{"compound": "zinc-blende gallium monoarsenide", "system": "substitutional Pt impurity at the Ga site, charge -2, spin 1/2, about Cs symmetry", "method": "r2SCAN on HSE06 geometries", "net spin magnetization summed over all As sites [electrons]": 0.44, "net spin magnetization summed over all Ga sites [electrons]": 0.16, "net spin magnetization summed over all Pt sites [electrons]": 0.40}
{"compound": "Ru(0001)-(2×2) with 0.25 ML of O in hcp sites", "system": "C atom (bonded to 3 H and C; 2.6 Å above the adsorbate-free surface's top heavy atom; one of 2 alike) of intact adsorbed SiH2(NEt2)2, coverage 0.57 per nm²", "method": "r2SCAN+rVV10", "remark": "partly dissociated, with a bond stretched by over 18%; at best metastable, as a reacted form is lower; a bond of the surface opens", "C–H bond length [angstrom]": 1.09, "r(C-C) [angstrom]": 1.52}
{"compound": "alpha-gallium mononitride", "system": "interstitial Mo atom, charge +2, spin 1, about Cs symmetry, nucleus: Mo with 6 N at 2.08 to 2.43 Å and 5 Ga at 2.31 to 2.69 Å, part of the defect and with the most spin", "method": "PBEsol on HSE06 geometries", "remark": "not checked against measurements", "eQV_zz/h for ⁹⁵Mo [MHz]": 3.50}
{"compound": "α-cristobalite SiO2(101) with 4.9 single silanols per nm²", "system": "reaction O-H* + AsCl3 → O-AsCl2* + HCl (first ligand exchange), 1.63 nm² cell", "method": "r2SCAN+rVV10", "remark": "charges from the smooth valence density", "Bader atomic charge on the reacting O centre at the saddle point [e]": -1.43, "Bader atomic charge on the reacting H centre at the saddle point [e]": 0.71, "Bader atomic charge on the reacting As centre at the saddle point [e]": 1.42, "Bader atomic charge on the reacting Cl centre at the saddle point [e]": -0.57}
{"compound": "intermediate in the gas-phase ligand-exchange reaction RhCl₃ + GeH₄ → RhHCl₂ + GeH₃Cl", "system": "singlet, whose only reacting bonds are the old Rh-Cl and the new Rh-H", "method": "ωB97X-D3(BJ)", "length of the additional Rh-Ge bond between the two reactants [angstrom]": 2.52, "Mayer bond order (MBO) of the additional Rh–Ge bond linking the reactants": 0.54, "net charge of the first reactant fragment from Hirshfeld population analysis [e]": -0.19}
{"compound": "first transition state in the aqueous cleavage of the Si-Br bond of Si(SiH3)3-Br (a cluster model of silicon after a halogen's etch) by acid hydrolysis with H3O⁺", "system": "2 further explicit waters, etchant at 1 mol/L, associative path; at this point: Si-O forms", "method": "ωB97M-V/SMD//B3LYP-D4", "Wiberg bond order (WBO) of the silicon–bromine bond to the leaving group": 0.83, "central Si atomic charge (IAO) [e]": 0.13, "partial charge on the leaving bromine from intrinsic atomic orbital analysis [e]": -0.31}
{"compound": "zinc-blende aluminium arsenide", "space_group": "F4̄3m, cubic", "system": "substitutional vanadium impurity at the Al site, net spin 2 μB at charge 0 and 3 μB at charge -1", "method": "r2SCAN", "remark": "such barriers missed their lab check, and real ones can be far lower", "Marcus barrier height for electron trapping at the defect with charge 0 [eV]": 0.00}
{"compound": "cubic BaZrO₃ (barium zirconium oxide)", "space_group": "Pm3̄m, cubic", "system": "(100) surface, cubic perovskite structure, 16.8 Å slab, relaxed in the 1×1 cell, cut between atomic planes 2.10 Å apart, with Zr and O outermost on one side and Ba and O on the other", "method": "r2SCAN", "remark": "may depend on the slab's thickness; may be a surface state", "ionization potential of the side terminated by Zr and O [eV]": 4.94, "ionization potential of the side terminated by Ba and O [eV]": 3.27}
{"compound": "Y- and P-codoped o-HfO₂ (Pca2₁), Y at 3.12% and P at 3.12% of the cation sublattice", "system": "stress-free, one quasi-random Hf30YPO64 cell", "method": "r2SCAN+rVV10", "effective coordination number of yttrium": 6.7, "mean interatomic distance from Y to its bonded neighbors [angstrom]": 2.262, "effective coordination number of hafnium": 6.6, "mean interatomic distance from Hf to its bonded neighbors [angstrom]": 2.125, "effective coordination number of phosphorus": 4.0, "mean interatomic distance from P to its bonded neighbors [angstrom]": 1.570}
{"compound": "wet chemical oxidation of the Si-Si bond in silicon (cluster model SiH₂(OH)-SiF₃) by aqueous HO₂⁻", "system": "3 further explicit waters, etchant at 1 mol/L, multistep oxidation", "method": "PBE0-D3(BJ)/SMD//B3LYP-D4", "remark": "this method missed its lab check; the change with temperature is unreliable; counts from a minimum that may not be reached", "lg(k/s⁻¹) per bond from Eyring theory at 80 °C and c(etchant) = 1 mol/L": 5.0}
{"compound": "non-crystalline As₂Se₃", "system": "one CO molecule, at one cell's bottleneck, centred 1.31 Å from the nearest atom of the undisturbed glass, closest contact O to As 2.96 Å", "method": "r2SCAN+rVV10", "remark": "a learned potential made the glass; a lower path may be missing", "site-to-site jump distance across the barrier [angstrom]": 2.6, "greatest start-to-end displacement of an atom of the glass matrix in the activated hop [angstrom]": 2.1, "single-hop migration barrier from the shallower site (coarser settings) [eV]": 0.01, "activation energy for that single hop out of the deeper well (coarser computational settings) [eV]": 0.68}
{"compound": "electrode reaction [NiF(H₂O)₅]²⁺ + e⁻ → [NiF(H₂O)₅]⁺ (aq)", "method": "PBE0-D3(BJ)/SMD//B3LYP-D4 with no outer waters and a literature proton hydration energy", "remark": "the same calculation in ωB97M-V/SMD missed its lab check; the method's mean absolute error on like measurements is 0.38 V", "standard half-cell reduction potential versus SHE [V]": 2.94}
{"compound": "Mo", "space_group": "Im-3m", "system": "ordered alloy with Fe on 1 of 16 Mo sites, neutral Mo15Fe cell of symmetry Pm-3m, in tension along [100], other stresses relaxed", "method": "r2SCAN", "d(Mo–Mo) (most elongated Mo–Mo bond, tensile strain ε = 0%) [angstrom]": 3.136, "d(Mo–Mo) (most elongated Mo–Mo bond, tensile strain ε = 1%) [angstrom]": 3.169, "d(Mo–Mo) (most elongated Mo–Mo bond, tensile strain ε = 2.5%) [angstrom]": 3.219, "d(Mo–Mo) (most elongated Mo–Mo bond, tensile strain ε = 5%) [angstrom]": 3.301, "d(Mo–Mo) (most elongated Mo–Mo bond, tensile strain ε = 7.5%) [angstrom]": 3.383, "d(Mo–Mo) (most elongated Mo–Mo bond, tensile strain ε = 10%) [angstrom]": 3.465}
{"compound": "hydroxylated β-Ga2O3(010), with 5.8 terminal OH and 5.8 bridging OH per nm²", "system": "surface Ga atom (bonded to 3 O, and to N of the adsorbate; 1.6 Å below the adsorbate-free surface's top heavy atom) beside the adsorbed product of the step OH* + N2H4 → NHNH2* + H2O, coverage 0.73 per nm²", "method": "r2SCAN ΔSCF on r2SCAN+rVV10 geometries", "remark": "its lab check passed, but had no case like this; its calibration, in a metal, may not carry over; the product may have lower forms", "binding energy Eb of the gallium 2p3/2 level with respect to the vacuum level of the surface without adsorbates (calibrated to one measured line) [eV]": 1122.38}
{"compound": "O-substituted Ge (Fd-3m, dopant site fraction 3.12%, dopant density 1.4×10²¹ cm⁻³)", "system": "periodic array of neutral dopants, at the undoped r2SCAN lattice, site symmetry mm2, no spin-orbit coupling, conduction band edge taken at L", "method": "TASK on r2SCAN geometries", "remark": "not checked against measurements; the host is distorted throughout the cell; another form is close in energy, and other methods may prefer it; a negative gap means that bands overlap; its carriers are neither clearly free nor bound", "theoretical occupied–unoccupied gap of the doped cell on the sampled k-grid [eV]": -0.157}
{"compound": "an extra Cl atom in amorphous W2C", "system": "in one cell, at the highest saddle of the easiest endless path, with nearby atoms W 2.38, W 2.39, W 2.41, W 2.43, C 2.55, C 2.55, C 2.60, W 2.82 Å away", "method": "r2SCAN", "remark": "a learned potential made the glass", "Bader effective charge of Cl [e]": -0.70, "approx. partial volume V_Cl [Å3]": 22.6, "maximum atomic displacement in the host (occurring for W) [angstrom]": 1.12}
{"compound": "Ga3AlP4", "space_group": "P-43m", "system": "Cl on P's site, an ordered alloy", "method": "DD-RSH-CAM", "remark": "this charge state isn't settled", "r_min(Cl–Al), charge state q = +2 [angstrom]": 2.41, "displacement of Cl from the lattice site in charge state +2 [angstrom]": 0.08, "r_min(Cl–Al), charge state q = +1 [angstrom]": 2.34, "displacement of Cl from the lattice site in charge state +1 [angstrom]": 0.11, "r_min(Cl–Al), charge state q = 0 [angstrom]": 2.23, "displacement of Cl from the lattice site in charge state 0 [angstrom]": 0.96}
{"compound": "TiSi2", "space_group": "Fddd", "system": "free-standing 0.87 nm thick (111) film, with a the shortest axis and c the longest, 14 atomic layers, both faces Si-terminated and cut 0.28 Å above the next Si layer, with 4.4 H atoms/nm² adsorbed in an ordered layer on the top face, 300 K, current along [10-1]", "method": "PBEsol on rescaled r2SCAN geometries", "remark": "not checked against measurements", "ballistic Landauer conductance per unit width at μ − EF = -0.2 eV [G₀/nm]": 4.45, "ballistic Landauer conductance per unit width at μ − EF = -0.1 eV [G₀/nm]": 3.97, "ballistic Landauer conductance per unit width at μ − EF = +0.1 eV [G₀/nm]": 3.78, "ballistic Landauer conductance per unit width at μ − EF = +0.2 eV [G₀/nm]": 3.41}
{"compound": "Si(100)-(2×1), with one H on each dimer atom", "system": "band of the bend of CH bonded to two C and Hf (the 6th highest in wavenumber of 6 such; 2 modes per cell) at the reacting site after the step Si-H* + Hf(MeCp)2Me(OMe) → Si-Hf(MeCp)2(OMe)* + CH4, 1.2 nm² cell", "method": "PBEsol", "remark": "not checked against measurements; the product may have lower forms", "infrared band strength per cell for out-of-plane polarisation [km/mol]": 6.4}
{"compound": "LiNbO3-type lithium metatantalate", "system": "substitutional Re impurity at the Ta site", "method": "HSE06", "remark": "spin-orbit coupling matters here, and is left out; less sure for a partly filled d or f shell; a charge may not be stable; the host's gap is unsure", "ε(−1/−2) − Ev [eV]": 5.19, "Ec − ε(−1/−2) [eV]": 0.23}
{"compound": "clean (100) surface of TiN", "system": "reaction SiMe3(NHSiMe3) → SiMe3* + NHSiMe3* (dissociative adsorption), 1.16 nm² cell", "method": "r2SCAN+rVV10", "remark": "not checked against measurements; its electronic state is in doubt", "adsorption energy before reaction (negative if bound) [eV]": -1.00, "energy of reaction, from isolated reactants to product [eV]": -0.62, "reaction energy at the most stable site found, from separated reactants to product [eV]": -1.02}
{"compound": "gaseous Rh(CO)3", "system": "name: tricarbonylrhodium", "method": "binary-encounter-Bethe (BEB) theory on G0W0 levels//ωB97X-D3(BJ)", "remark": "not checked against measurements", "Maxwell-averaged electron ionisation rate coefficient ⟨σv⟩ at Te = 2 eV [m³/s]": 7e-16, "Maxwell-averaged electron ionisation rate coefficient ⟨σv⟩ at Te = 3 eV [m³/s]": 4.2e-15, "Maxwell-averaged electron ionisation rate coefficient ⟨σv⟩ at Te = 5 eV [m³/s]": 2.2e-14, "Maxwell-averaged electron ionisation rate coefficient ⟨σv⟩ at Te = 10 eV [m³/s]": 1.1e-13}
{"compound": "non-crystalline La₂Si₂O₇", "system": "one He atom, at one cell's lowest site, centred 2.43 Å from the nearest atom of the undisturbed glass, closest contact He to O 2.54 Å, at rest", "method": "r2SCAN+rVV10", "remark": "a learned potential made the glass", "helium partial charge from Bader analysis [e]": -0.02, "maximum atomic displacement of the glass [angstrom]": 0.15, "E_strain (glass) [eV]": 0.02}
{"compound": "tetragonal (P42/nmc) Hf₀.₅Zr₀.₅O₂:Sc,H with Sc at a cation-site fraction of 3.12% and H at an anion-site fraction of 1.56%", "system": "stress-free, one quasi-random Zr16Hf15ScO63H cell", "method": "HSE06", "remark": "not checked against measurements", "average ion-clamped dielectric constant ε∞": 4.61}
{"compound": "cubic LiF (lithium fluoride)", "space_group": "Fm3̄m, cubic", "system": "decohesion between adjacent (211) planes, cut between atomic planes 0.81 Å apart, with Li and F outermost on both sides", "method": "r2SCAN", "remark": "on a k-mesh that may miss the band edges", "theoretical Eg with the two halves rigidly pulled apart by 1.05 Å [eV]": 6.78, "theoretical Eg with the two halves rigidly pulled apart by 1.4 Å [eV]": 5.67, "theoretical Eg with the two halves rigidly pulled apart by 1.9 Å [eV]": 4.52, "theoretical Eg with the two halves rigidly pulled apart by 2.6 Å [eV]": 3.62, "theoretical Eg with the two halves rigidly pulled apart by 3.6 Å [eV]": 3.16}
{"compound": "splitting of the germanium model compound GeH(GeH₃)₂-GeH₃ at the Ge-Ge bond by the NH₂O⁻ anion in water", "system": "3 further explicit waters, etchant at 1 mol/L, direct path with no adduct", "method": "LC-ωPBE-D3(BJ)/SMD//B3LYP-D4", "remark": "this method missed its lab check; ωB97M-V's barriers for Ge and SiGe are far above those from measured etch rates", "activation free energy at 25 °C (largest rise from the reactants or any earlier minimum) [kJ/mol]": 136.5, "lg(k/s⁻¹) per bond from Eyring theory at 25 °C and c(etchant) = 1 mol/L": -11.1}
{"compound": "Al", "space_group": "Fm-3m", "system": "dissolved Ni", "method": "optB86b-vdW on r2SCAN geometries", "remark": "the same calculation in r2SCAN missed its lab check on differences between solutes", "activation energy for vacancy-mediated diffusion at equilibrium, referenced to the most stable site [eV]": 1.38}
{"compound": "bare (0001) surface of β-Si₃N₄ in a reconstructed form", "system": "one impact of a neutral 25 eV Cl atom, incident along the normal, aimed at a point 0.1 Å from the highest Si atom, on a line that passes 0.10 Å from Si 0.6 Å below the top and 1.66 Å from N at the top, slab at 0 K, depths below the host's highest atom, negative above it", "method": "r2SCAN molecular dynamics", "remark": "one trajectory, not a mean", "potential energy gain after 63.7 fs [eV]": 18.56, "potential energy gain after 96.8 fs [eV]": 14.63, "potential energy gain after 173 fs [eV]": 10.53, "potential energy gain after 200.7 fs [eV]": 7.85, "potential energy gain after 225.7 fs [eV]": 6.52, "potential energy gain after 295.9 fs [eV]": 5.39}
{"compound": "anatase (titanium(IV) oxide)", "system": "substitutional N impurity at the O site paired with a substitutional N impurity at the O site, charge -1, spin 1/2, about C1 symmetry, nucleus: Ti with 5 O at 1.92 to 2.00 Å and 1 N at 1.97 Å, 1.97 Å from the atom with the most spin", "method": "DD-PBE0 on HSE06 geometries", "remark": "this charge is never the stable one", "⁴⁷Ti isotropic hyperfine coupling constant [MHz]": 3.60, "axial component of the ⁴⁷Ti hyperfine tensor, (A∥ − a_iso)/2 [MHz]": 0.24, "spin-up minus spin-down electron count in the atom's Voronoi cell [electrons]": -0.013}
{"compound": "abstraction GeCl₂(g) + SiCl₃(g) → GeCl(g) + SiCl₄(g)", "method": "transition-state theory with Eckart tunneling on PBE0-D3(BJ)//ωB97X-D3(BJ)", "remark": "overstated, as the saddle lies below the reactants", "log10 of the high-pressure-limit rate constant (cm³ molecule⁻¹ s⁻¹) at 100 °C": -10.2, "log10 of the high-pressure-limit rate constant (cm³ molecule⁻¹ s⁻¹) at 200 °C": -11.2, "log10 of the high-pressure-limit rate constant (cm³ molecule⁻¹ s⁻¹) at 300 °C": -11.8, "log10 of the high-pressure-limit rate constant (cm³ molecule⁻¹ s⁻¹) at 400 °C": -12.3}
{"compound": "Co(iPr-dad)2 adsorbed on Si-terminated CoSi2(111) precovered with 6.1 H per nm²", "system": "1.49 nm² cell, iPr-dad: 1,4-diisopropyl-1,4-diazabutadiene", "method": "RPBE//rev-vdW-DF2", "remark": "the same calculation in rev-vdW-DF2 missed its lab check on clean surfaces", "energy of adsorption (negative = exothermic) [eV]": 0.51, "E_ads − E_ads(clean surface), positive if weaker [eV]": 0.11}
{"compound": "α-Al2O3", "space_group": "R-3c", "system": "Cl on O's site next to Mg on Al's site, charge 0, atom: Mg with 5 O at 1.87 to 2.21 Å and 1 Cl at 2.29 Å, part of the defect", "method": "r2SCAN ΔSCF", "remark": "such values missed their lab check, which had only other elements; the frozen core may make Mg's shifts 10 to 20% too large", "Mg 2p core-level shift with respect to Mg_Al in the -1 charge state [eV]": 0.76, "initial-state contribution to the Mg 2p core-level shift relative to substitutional Mg on the Al site in charge state -1 [eV]": 0.81, "final-state contribution to the Mg 2p core-level shift relative to Mg on the Al site in charge state -1 [eV]": -0.05}